Simulation summary

| formula | symmetry | theory | real relative permittivity (n² − k²) at 633 nm | imaginary dielectric function ε$_{2}$(633 nm) |
|---|---|---|---|---|
| CuPd$_{6}$Sb | P4/mmm, tetragonal | r²SCAN | -7.8 | 25 |
| CInMgSc$_{2}$ | P4/mmm, tetragonal | r²SCAN | 1.5 | 13 |